First-principles data

r2SCAN meta-GGA gives a P_N center (next to 4 Ga) in ordered In0.2Ga0.8N (I-4, no. 82) (1 out of 15) a length of lattice vector a of 7.365 Å, a unit-cell edge length c of 4.677 Å, a doped-site bond distance d_avg, averaged over the 4 nearest neighbours of 2.242 Å and a relative change in mean atomic volume of 4.147 %.

GGA-PBEsol predicts that a neutral Mg_Sn center in Sn2MgBr6 (P-31m, no. 162) (27-site supercell, all Δμ = 0 relative to the elemental phases) has a defect formation energy of -2.1 eV.

GGA-PBE gives an Al_Cd center in HgCdSeTe (P3m1, no. 156) (1 out of 9) a calculated HOMO-LUMO gap of 0.000 eV.

GGA-PBE predicts that hexagonal ZnS has a length of lattice vector a of 3.846 Å, a unit-cell edge length c of 6.307 Å, a density ρ of 4.005 g/cm^3, an average nearest-neighbor distance of 2.357 Å and a mean separation ⟨d⟩ between zinc and its 4 closest neighbors of 2.359 Å. Measurements on it find a = 3.81, c = 6.26 Å (wurtzite) and a density of 4.09 g/cm³ (wurtzite 2H, X-ray density).

GGA-PBE gives Zr substituting for Ta (next to 2 As and 4 P) in Ta2AsP (Imm2) (1 in 18) a N(E) within ~0.4 eV of E_F of 0.229 states/eV per atom.

DFT-LDA predicts that a GaV4S8(001) slab (F-43m, no. 216) (14.4 Å slab) (remark: doubtful: it includes the strain energy of another functional's geometry) has an E_surf of 0.6 J m⁻².

HSE06 hybrid DFT predicts that a 2D sheet of AlBN2 has a VBM depth below vacuum of 6.2 eV.

PET-OMat-S (machine-learned potential) gives Ga2AlMn6MgAs3 (P-6m2, no. 187) a formation energy of -0.2 eV atom⁻¹.

GGA-PBE gives a Li2NaRbO2(100) slab (Pmn21, no. 31) (5.2 Å slab) a CBM depth below vacuum of 1.3 eV.

DFT-LDA predicts that Sn2SiGeO8 (Immm, no. 71) has a mean atomic volume of 10 Å3/atom.

GGA-PBEsol gives the (11-20) surface of GeSiCSn (R3m) (3.7 Å film) a CBM depth below vacuum of 4.1 eV.

GGA-PBEsol predicts that Na3PN2O6 (Imm2) has a Voigt–Reuss–Hill shear modulus of 10.43 GPa, a VRH Young's modulus of 27.50 GPa, a highest Γ-point phonon frequency of the simulation cell of 1321 1/cm, an enthalpy of mixing ΔH_mix from the Imm2 end members NaNO2 and NaPO2 of 7.039 meV atom⁻¹, a Poisson's ratio (Voigt–Reuss–Hill average) of 0.319 and a longitudinal sound velocity v_l (polycrystalline) of 4.227 km/s.

DFT-LDA gives ordered Ga0.4Al0.6Sb (Cm, no. 8) a calculated maximum gap around the Fermi energy of 0.553 eV and a calculated HOMO-LUMO gap of 0.553 eV.

HSE03 predicts that In substituting for Zn in Mg3Zn2O5 (I4/mmm) (25% In) has a calculated HOMO-LUMO gap of 0.000 eV.

PBE+D3 predicts that an In_Ge center in a sheet of ordered Sn0.5Ge0.5Se2 (x_In = 25%) has a calculated maximum gap around the Fermi energy of 0.395 eV and a calculated HOMO-LUMO gap of 0.000 eV.

PET-OMat-S (machine-learned potential) predicts that a GeSi2(11-20) slab (P3m1, no. 156) (film thickness: 5.9 Å, termination: H) has a γ (relative to bulk and molecular H2) of 0.121 J m⁻².

PBE+D3(BJ) predicts that a 2D sheet of GaTlTeS (R3m, no. 160) (2L) has a work function Φ of 4.6 eV.

GGA-PBEsol gives WN (P63/mmc) a length of lattice vector a of 2.835 Å and a unit-cell edge length c of 11.51 Å.

GGA-PBEsol gives a neutral Zn_Te center (site 1 of 2) in ZnTe (P63mc, no. 186) (32-atom cell, Te-rich growth conditions) a defect formation energy of 4.0 eV.

DFT-LDA gives a 2D sheet of TaHfS2Se2 (P2/m, no. 10) (thickness 1 layer) a N(E) within ~0.2 eV of E_F of 0.367 states/eV per atom.

GGA-PBEsol predicts that a neutral Ir-on-Y antisite in C15 YIr2 (Fd-3m) (24-atom cell, Y-rich) has a defect formation energy of 5.0 eV.

PBE+D3(BJ) predicts that a neutral Se_i center in ordered GaSe0.875S0.125 (P3m1, no. 156) (48 atoms per supercell) has a calculated maximum gap around the Fermi energy of 0.851 eV and a calculated HOMO-LUMO gap of 0.851 eV.

r2SCAN meta-GGA gives the (11-20) surface of InGaSb2 (P3m1) (8.9 Å film) (remark: doubtful: it includes the strain energy of another functional's geometry) an E_surf of 0.4 J m⁻².

PBE+D3(BJ) predicts that a 2D sheet of GeSSe (P21/m, no. 11) (2L) has an average nearest-neighbor distance of 2.461 Å, a geometric thickness (center to center of the outermost atoms) of 8.932 Å and an average layer spacing d_avg of 5.877 Å.